Simulation summary

HgI2Cl in P1, Se at the I position (site 3 of 4), 1-in-16 replacement; HSE06+D3(BJ); calculated occupied-unoccupied gap 1.456 eV; total magnetic moment per cell 1 μ_B; max. atomic spin moment ms 0.452 μ_B
intermetallic GdCu4In in F-43m, neutral In vacancy defect, simulation box of 24 atoms; DFT (r2SCAN); calculated occupied-unoccupied gap 0.000 eV